Calculated properties

oxygen interstitial close to the amorphous Al₂O₃/amorphous InGa₃Zn₂O₈ interface (position 5.8 Å into a-InGa₃Zn₂O₈ from interface 1, 1 O nearest neighbours at charge +2, 1 Ga + 2 In + 1 Zn nearest neighbours at charge -2) was studied in HSE (remark: one site in one model; a metastable level; the defect moves or rebonds away from this site; its depth differs with its charge; this method missed its lab check), where its E(-1/-2) − EV, with EV of amorphous InGa₃Zn₂O₈ equals 1.03 eV, its (-1/-2) charge transition level below the CBM of amorphous InGa₃Zn₂O₈ equals 1.83 eV, its E(-1/-2) − EV, with EV of amorphous Al₂O₃ equals 0.61 eV and its (-1/-2) charge transition level below the CBM of amorphous Al₂O₃ equals 4.82 eV.
near-interfacial V_O defect with one N atom added, a-HfO₂ on a-InGa₃Zn₂O₈ (2.5 Å from interface 1 on the amorphous InGa₃Zn₂O₈ side) was studied in TASK (remark: one site in one model; the glass itself may hold the carrier; includes a wider rearrangement of the stack; its depth differs with its charge; the same calculation in HSE06 missed its lab check), where its E(+5/+4) − EV, with EV of amorphous InGa₃Zn₂O₈ equals 0.19 eV.